PbFCl-type lanthanum oxychloride, (100) face, 8.3 Å film; HSE06@PBE; electron affinity 0.8 eV